| compound | symmetry | case | method | remark | result |
|---|---|---|---|---|---|
| Sc2Rh5AlB2 | P4/mbm, tetragonal | neutral vacancy on the Rh sublattice (4-fold site), 40-atom cell | SG4 | - | calculated gap between filled and empty levels 0.000 eV |
| Ir8Pt | I4/mmm | - | r2SCAN meta-GGA | - | volume 14.3 Å³ per atom |
| Ca4Pd2Au | R-3m, rhombohedral | - | r2SCAN meta-GGA | - | lattice constant a 5.005 Å; lattice constant c 24.49 Å; density 5.346 g/cm³; mean distance to the nearest neighbour 3.056 Å; shortest distance between two atoms 3.040 Å |
| WSi5C6 | Pmm2, orthorhombic | neutral vacancy on the C sublattice (site 2 of 4), 48-atom cell | r²SCAN+SOC | - | density of states within about 0.4 eV of the Fermi level 0.209 states/eV per atom |
| Pt6Pd4Si5 | C2, monoclinic | Ir substituting for Pt (site 5 of 6), 1 in 12 | r2SCAN meta-GGA | - | density of states within about 0.4 eV of the Fermi level 0.359 states/eV per atom |
| Al2GaPAs2(010) | Imm2, orthorhombic | 11.9 Å film | GGA-PBEsol | - | ionization potential 5.28 eV |
| YAgS2 | P3m1, trigonal | - | GGA-PBEsol | - | hole mass (harmonic mean over directions) 0.557 m_e; shear modulus (Hill average) 19.26 GPa; Young's modulus (Hill average) 53.08 GPa; elastic constant C11 116.7 GPa; elastic constant C12 52.94 GPa |
| BTeS | P-1 | - | HSE06+D3 | - | calculated band gap 1.46 eV |
| NiPo(10-10) | P63/mmc, hexagonal | 7.2 Å film | DFT-LDA | doubtful | density of states within about 0.2 eV of the Fermi level 0.719 states/eV per atom |
| Ti6Ir7Al16 | Fm-3m | Ta substituting for Ti, 1 in 6 | mBEEF | - | density of states within about 0.4 eV of the Fermi level 0.427 states/eV per atom |
| chalcopyrite CuAlTe2 | - | Be substituting for Al, 1 in 8 | HSE06 hybrid DFT | doubtful: it includes the strain energy of another functional's geometry | substitution energy 1.21 eV |
| CdHgSSe | Cm | Bi substituting for S (site 1 of 4), 1 in 8 | MACE-MPA-0+D3(BJ) (machine-learned potential) | - | substitution energy 1.76 eV |
| Hf2Zr3C2N3 | Cm | neutral C vacancy (next to 6 Zr), 30-atom cell | r²SCAN+SOC | - | density of states within about 0.4 eV of the Fermi level 0.280 states/eV per atom |
| FrCdI3 | C2/m, monoclinic | - | MS1 | - | calculated smallest direct gap 3.378 eV |
| Ba2Cu4Zn5(100) | C2/m, monoclinic | 5.1 Å film | r2SCAN meta-GGA | - | calculated band gap 0.00 eV |
| SrRu2SiP(100) | I4mm, tetragonal | 4.1 Å film | HSEsol | - | calculated band gap 0.00 eV |
| CoRhAs2(010) | P21/m, monoclinic | 3.5 Å film | HSEsol | doubtful | calculated band gap 0.28 eV |
| Mg3Ir2RhIn3 | P-62m, hexagonal | neutral vacancy on the In sublattice, 27-atom cell | HSE06 hybrid DFT | - | density of states within about 0.4 eV of the Fermi level 0.330 states/eV per atom |
| K2HgGeSe4 | I-42m, tetragonal | - | HISS | doubtful | hole mass (harmonic mean over directions) 1.078 m_e |
| BaAgSi | Immm | - | r2SCAN meta-GGA | - | lattice constant a 4.537 Å; lattice constant b 7.681 Å; lattice constant c 9.673 Å; density 5.384 g/cm³; mean distance to the nearest neighbour 2.783 Å; shortest distance between two atoms 2.324 Å |
| IrAl3 | P63/mmc, hexagonal | Hf substituting for Ir, 25% Hf | BLYP | - | density of states within about 0.4 eV of the Fermi level 0.277 states/eV per atom |
| NbIrCo2 | P4/mmm, tetragonal | neutral vacancy on the Nb sublattice, 32-atom cell | r2SCAN meta-GGA | - | density of states within about 0.4 eV of the Fermi level 0.938 states/eV per atom |
| MnCo2Ru3 | Amm2, orthorhombic | - | r2SCAN meta-GGA | - | density of states within about 0.4 eV of the Fermi level 1.091 states/eV per atom |
| Fr2WOCl5 | I4mm | N substituting for O, 1 in 4 | r²SCAN+rVV10 | - | substitution energy 2.85 eV |